Simulation summary

According to HSE06, LiBS2 (lithium metathioborate) [I-42d, tetragonal] has a ΔHf of -0.9 eV atom⁻¹. According to WC, Lu4S3O4 [Amm2, orthorhombic] has a calculated energy gap of 1.8 eV. According to vdW-DF3-opt2, a (110) slab of Y2RuNi [Fm-3m, cubic] (9.5 Å slab) (remark: doubtful: it includes the strain energy of another functional's geometry) has an E_surf of 1.5 J/m2. At the HSEsol level, a thin film exposing the (001) face of NiCu3 (t_film ≈ 13 Å, surface ∥ parent {10-10}_hex, Fe replacing the outermost Cu) shows a D(E) averaged from about 0.2 eV below to about 0.2 eV above EF of 0.285 states/eV per atom, a near-EF spin polarization of -17.25 % and a maximum spin magnetic moment on a single atom of 3.336 μB. At the HSE06 level, Rh3S8 [R-3, rhombohedral] (remark: doubtful: it includes the strain energy of another functional's geometry) shows a ΔHf of -0.5 eV atom⁻¹. At the GGA-PBEsol level, a (110) slab of Cs2ThH2S4 [P-1, triclinic] (13.1 Å slab) shows an E_surf of 0.3 J/m2. At the v2-sregTM level, a (110) slab of Sr4CaZn [P4/mmm, tetragonal] (11.1 Å slab) shows a work function of 2.7 eV. At the MS-B86bl level, Ca4Pt3 [R-3m, rhombohedral] shows a ΔHf of -0.7 eV atom⁻¹. According to optB88-vdW, substitutional cadmium on the zinc site (next to 4 Hf, 4 Y and 3 Zn) in Y2Hf3Zn2 [R3m, rhombohedral] (on 1 of 8 sublattice sites) (remark: doubtful: it includes the strain energy of another functional's geometry) has a ΔE_sub of 0.4 eV. At the GGA-PBEsol level, a neutral oxygen vacancy defect (site 1 of 3) in Mn3TeO8 [C2/m, monoclinic] (36 atoms per supercell) (remark: not the ground state; doubtful: the cell isn't fully relaxed) shows a D(E) averaged from about 0.4 eV below to about 0.4 eV above EF of 0.399 states/eV per atom, a near-EF spin polarization of -8.86 %, a total spin moment per cell of 28.76 μB and a maximum spin magnetic moment on a single atom of 3.123 μB. At the r²SCAN+D3(BJ) level, PtTaNbS4Se2 [Cm, monoclinic] shows a calculated density of 6.904 g/cc, a nearest-neighbor distance averaged over all atoms of 2.423 Å, a cell length a of 12.18 Å, a length of lattice vector b of 3.306 Å, a unit cell dimension c of 9.950 Å and a conventional-cell β of 114.9 degrees. According to PET-MAD-S 1.6 (machine-learned potential), substitutional hafnium on the scandium site in ScAg3Zn2 [P6_3/mmc, hexagonal] (on 1 of 6 sublattice sites) has a ΔE_sub of 0.8 eV. According to PET-OMat-S (machine-learned potential), Mg4ZrZn5 [P4/mmm] has a K0 of 58 GPa. According to SOGGA, a (110) slab of Heusler ScCu2Al (8.7 Å slab) has a D(E) averaged from about 0.2 eV below to about 0.2 eV above EF of 0.561 states/eV per atom. At the HSE06 level, a (100) slab of Ag2TeS [Cmc2_1, orthorhombic] (8.9 Å slab) shows a calculated min. direct gap of 1.611 eV. According to GGA-PBEsol, the (110) surface of NbFe4Pt5 [P4/mmm] (7.7 Å film) has a calculated energy gap of 0.0 eV. At the r²SCAN+SOC level, a (001) slab of Zr2VN2 [C2/m, monoclinic] (11.0 Å slab) shows a work function of 3.7 eV. According to HSE12, neutral interstitial boron in Zn2Al3 [P-3m1, trigonal] (35 atoms per supercell) has a D(E) averaged from about 0.4 eV below to about 0.4 eV above EF of 0.270 states/eV per atom. At the HSE06 level, a neutral aluminum vacancy defect (site 2 of 3) in Rh4PtAl5 [P4/mmm, tetragonal] (supercell size: 40 atoms, reference: pure elements) (remark: doubtful: it includes the strain energy of another functional's geometry) shows a ΔEf of 2.2 eV. At the HSE06 level, a neutral silicon vacancy defect (9-fold site) in Zr4NiSi4 [C2/m, monoclinic] (27 atoms per supercell) (remark: doubtful: the average over energy may be far from the value at the Fermi level itself, and can even change the other way) shows a D(E) averaged from about 0.4 eV below to about 0.4 eV above EF of 0.438 states/eV per atom. According to BLYP, SrAl2Te4 [P4/nbm, tetragonal] has an effective mass of electrons of 0.28 m₀. According to GGA-PBEsol, a (110) slab of CdF2 (cadmium fluoride) [P4_2/mnm, tetragonal] (14.5 Å slab) has an EA of 5.7 eV. Measurements on CdF2 (fluorite, Fm-3m) find an electron affinity of 4 eV (single crystal, photoemission yield). According to r²SCAN+SOC, Zr2Ti3C5 [R-3m, rhombohedral] has a D(E) averaged from about 0.4 eV below to about 0.4 eV above EF of 0.143 states/eV per atom. According to HISS, Hf2NiSi2 [P4/mbm, tetragonal] has a calculated energy gap of 0.0 eV. At the r²SCAN level, a thin film exposing the (110) face of Cs2NaScH6 (≈9 Å thick, H → I substitution at the outermost H sites) shows a work function of 3.0 eV. According to BEEF-vdW, a neutral Al vacancy (next to 2 Al) in Y3CuAl3 [P-1] (28-atom cell, from the pure elements) (remark: doubtful: it includes the strain energy of another functional's geometry) has a ΔEf of 1.9 eV. According to r²SCAN, substitutional germanium on the silicon site (site 5 of 5) in SnSi5N8 [Pm, monoclinic] (on 1 of 10 sublattice sites) has a cell length a of 7.772 Å, a length of lattice vector b of 2.998 Å, a unit cell dimension c of 7.899 Å, an average nearest-neighbor distance at the 4-coordinate dopant site of 1.869 Å and a change in average atomic volume of 1.562 %. At the SOGGA11-X level, CsTl2NbTe2Se2 [Fmm2, orthorhombic] shows a calculated energy gap of 3.5 eV. At the HSE06 level, a (11-20) slab of Cs4BeP2 [R-3m, rhombohedral] (9.0 Å slab) shows a calculated min. direct gap of 0.955 eV. At the GGA-PBEsol level, substitutional europium on the barium site in BaSr2SnN [P2/m, monoclinic] (on 1 of 6 sublattice sites) shows a D(E) averaged from about 0.4 eV below to about 0.4 eV above EF of 0.933 states/eV per atom, a near-EF spin polarization of 19.76 %, a total spin moment per cell of 4.427 μB and a maximum spin magnetic moment on a single atom of 6.258 μB. According to SG4, the (001) surface of SrBiAs [Cmcm] (4.3 Å film) (remark: doubtful: it includes the strain energy of another functional's geometry) has an E_surf of 0.5 J/m2. According to r²SCAN, substitutional aluminum on the germanium site (next to 4 Ir and 5 Ni) in IrNi3Ge2 [Pmc2_1, orthorhombic] (on 1 of 8 sublattice sites) has a cell length a of 3.795 Å, a length of lattice vector b of 7.240 Å, a unit cell dimension c of 5.384 Å, an average nearest-neighbor distance at the 9-coordinate dopant site of 2.488 Å and a change in average atomic volume of -0.465 %.